Calculated properties

[r2SCAN+rVV10] CuZn2GaTe4 (I-42m), neutral missing tellurium atom (v_Te): change of the net moment by a vacancy = 0.00 μB
[r2SCAN] Tm9Fe10Ge10 (Immm), neutral missing iron atom (v_Fe) (remark: 4f moments left out): change of the net moment by a vacancy = 2.2 μB
[r2SCAN] ZrTi5C3 (C2/m), neutral missing zirconium atom (v_Zr): change of the net moment by a vacancy = 0.07 μB
[r2SCAN] GaCrO3 (C2/c), neutral missing gallium atom (v_Ga): change of the net moment by a vacancy = 0.16 μB
[r2SCAN+U] MgNiO2 (P4/mmm), neutral missing nickel atom (v_Ni): change of the net moment by a vacancy = 0.00 μB
[r2SCAN+U] Gd3FeO6 (Cmc21), neutral Fe vacancy: change of the net moment by a vacancy = 6 μB
[r2SCAN] ScNiGe (Pnma), neutral missing scandium atom (v_Sc): change of the net moment by a vacancy = 0.00 μB
[r2SCAN] AgCuHgSiS4 (Pc), neutral missing mercury atom (v_Hg): change of the net moment by a vacancy = 1.16 μB